Simulation summary

Q: What does RPBE give for N at the Σ17 (530)[001] symmetric tilt grain boundary in bcc Mo (1.15 solute atoms per nm²) (remark: the same calculation in r2SCAN missed its lab check)?
A: The minimum segregation energy over all sites, relative to the most stable bulk Mo site (negative if bound) is -1.79 eV.

Q: What does r2SCAN+rVV10 give for Hf-doped rutile TiO₂ (1 Hf replacing Ti in 8 formula units) (fully relaxed, space group C2/m) (remark: not checked against measurements)?
A: The O-projected weight of the valence band edge is 0.98 and the fractional contribution of titanium to the conduction band edge is 0.95.

Task: estimate the scalar-relativistic r2SCAN result for an isolated neutral N–Te atom pair (lowest-energy electronic solution found).
Answer: E_HOMO at R = 1.6 Å -4.68 eV and E_HOMO at R = 1.8 Å -5.21 eV

Task: estimate the r²SCAN result for N on Ge's site next to P on Ge's site in diamond-cubic Ge (Fd-3m) (at the measured lattice, charge 0, C3v symmetry, atom: the defect's P, with 3 Ge as neighbours).
Answer: Einstein wavenumber ν̃_E in the stiffest direction with the remaining atoms held fixed 307 cm⁻¹, second-highest vibrational wavenumber from the single-atom partial Hessian (all other atoms frozen) 307 cm⁻¹ and lowest principal Einstein frequency of the atom with the rest of the lattice held fixed 237 cm⁻¹

Q: What does r2SCAN+rVV10//rev-vdW-DF2 give for SiFI₃ adsorbed on tetragonal MoSi₂(110) with mixed Mo/Si termination (remark: the same calculation in rev-vdW-DF2 missed its lab check on binding energies)?
A: The harmonic Gibbs free energy of adsorption at 10 Pa and 200 °C is -1.65 eV, the harmonic Gibbs free energy of adsorption at 10 Pa and 300 °C is -1.38 eV and the harmonic Gibbs free energy of adsorption at 10 Pa and 400 °C is -1.11 eV.

Q: What does RPBE//rev-vdW-DF2 give for the reaction CCN* → C2* + N* on Si-terminated MnP-type RhSi(011) (axes b < a < c)?
A: The activation energy (Ea) relative to the adsorbed reactant state is 2.59 eV.

Q: What does scalar-relativistic LDA give for an isolated neutral Ca–Ta atom pair (lowest electronic state found, relative to the separated-atom limit) (remark: not checked against measurements; lacks spin-orbit coupling, which matters here)?
A: The interatomic potential energy U(r) at r = 1.6 Å is 8.450 eV, the interatomic potential energy U(r) at r = 1.8 Å is 2.391 eV, the interatomic potential energy U(r) at r = 2 Å is 0.218 eV, the interatomic potential energy U(r) at r = 2.2 Å is -0.876 eV and the interatomic potential energy U(r) at r = 2.4 Å is -1.361 eV.

Q: What does r2SCAN-D4//ωB97X-D3(BJ) give for the gas-phase dissociation Zn(CH2tBu)Cl → Zn(CH2tBu) + Cl (remark: not checked against measurements)?
A: The bond dissociation energy (BDE) at 0 K is 4.65 eV.

Q: What does HSE06 give for B on Si's site next to interstitial Mn in diamond cubic Si (Fd-3m) (charge 0, spin 2, about Cs symmetry, nucleus: Si with 1 B at 2.08 Å and 3 Si at 2.39 Å, 4.32 Å from the atom with the most spin) (remark: the isotropic part lacks core polarization)?
A: The smallest-magnitude principal value of the ²⁹Si hyperfine tensor is -8.84 MHz, the intermediate-magnitude principal value of the ²⁹Si hyperfine tensor is -8.88 MHz and the silicon-29 hyperfine interaction along the principal axis of strongest coupling is -10.4 MHz.

Task: estimate the r2SCAN ΔSCF on r2SCAN+rVV10 geometries result for a Co atom (bonded to 7 C, and to Al of the surface) of intact adsorbed CoCp(CO)2 on clean (110)-oriented NiAl surface (1.08 nm⁻² coverage) (remark: not checked against measurements; less sure for a transition metal in a compound).
Answer: core-level Co 2p3/2 binding-energy shift (relative to Co bonded to 7 C in gaseous CoCp(CO)2, after adding the adsorbate-free surface's work function) -2.60 eV, initial-state part of the Co 2p3/2 shift (relative to Co bonded to 7 C in gaseous CoCp(CO)2, after adding the adsorbate-free surface's work function) 0.65 eV and final-state (screening) part of the Co 2p3/2 shift (relative to Co bonded to 7 C in gaseous CoCp(CO)2, after adding the adsorbate-free surface's work function) -3.25 eV

Task: estimate the rev-vdW-DF2 result for pseudomorphic Ru on clean ZrN(100) (remark: the same calculation in r2SCAN+rVV10 missed its lab check on wetting; a stack has a lower form in a 2×2 cell).
Answer: ΔEf (ML 2) per atom vs. unstrained bulk metal 0.30 eV and ΔEf (ML 3) per atom vs. unstrained bulk metal 0.27 eV

Task: estimate the HSE06 on r2SCAN+rVV10 geometries result for antipolar orthorhombic (Pbca) Hf0.5Zr0.5O2 with Ga on 12.5% of the cation sites and Ta on 12.5% of the cation sites (stress-free, one quasi-random Hf12Zr12Ga4Ta4O64 cell) (remark: not checked against measurements).
Answer: highest occupied energy level vs. that of the polar Pca2_1 polymorph, aligned on the anions -0.10 eV and CBM relative to the polar Pca21 phase's CBM, anion-aligned -0.14 eV